Calculated properties

O vacancy decorated with 2 H near the interface of amorphous SiO2 on amorphous InGaZnO4 (model no. 2), 0.4 Å into the a-SiO2 from interface 1; DFT-HSE06 (remark: one site in one model); total spin magnetic moment (q = 0): 0.00 μ_B
a Si vacancy near the interface of SiO2 on the polar faces of 4H-SiC, 3.8 Å into the 4H-SiC from interface 2, the C face, (000-1), of 4H-SiC against SiO2, at a site bonded to 4 C; DFT-HSE06 (remark: one site in one model); total spin magnetic moment (q = -4): 0.00 μ_B; shortest C···C separation across the vacancy, charge state -4: 3.32 Å